At the HSE06 level, the Y_{Hf}–Vac_{O} center in ferroelectric orthorhombic hafnium oxide (charge +2, spin 1/2, on the O site with 3 Hf at a mean 2.10 Å, about C1 symmetry, nucleus: Hf with 7 O at 2.05 to 2.21 Å, 2.13 Å from the atom with the most spin) (remark: the electron may be partly the host's own) shows a net spin within the atom's Voronoi cell of -0.020 electrons, a s-projected spin magnetization within the atom's PAW sphere of -0.001 electrons, a net p-electron spin within the atom's projector augmented-wave sphere of -0.001 electrons and an integrated d spin density inside the atomic PAW sphere of -0.020 electrons.
At the r²SCAN on HSE06 geometries level, the O_{N}–Si_{Al} center in aluminum nitride (charge -1, spin 1/2, about Cs symmetry, nucleus: Si with 3 N at 1.83 to 1.96 Å, part of the defect and with the most spin) shows a net spin within the atom's Voronoi cell of 0.256 electrons.
According to PBEsol on HSE06 geometries, the Mg_{Si}–P_{C} center in 4H-silicon carbide [P6₃mc] (4H polytype, charge 0, spin 1/2, on the quasi-cubic site of C and the quasi-cubic site of Si, about Cs symmetry, nucleus: Si with 3 C at 1.86 to 1.88 Å and 1 P at 2.15 Å, 5.21 Å from the atom with the most spin) has a net spin within the atom's Voronoi cell of 0.012 electrons.
According to r²SCAN on HSE06 geometries, In on Si's site next to Se on Si's site in diamond cubic Si [Fd-3m] (charge 0, spin 1/2, about C3v symmetry, nucleus: Si with 4 Si at 2.35 to 2.36 Å, 5.82 Å from the atom with the most spin, mean of 6 alike) (remark: probably depends on the cell's size) has a net spin within the atom's Voronoi cell of 0.009 electrons.
At the PBEsol on HSE06 geometries level, Pd_{Ga} in gallium arsenide (charge 0, spin 3/2, about Td symmetry, nucleus: Ga with 4 As at 2.45 Å, 6.94 Å from the atom with the most spin, mean of 12 alike) (remark: the ground state is unsure) shows a net spin within the atom's Voronoi cell of 0.001 electrons.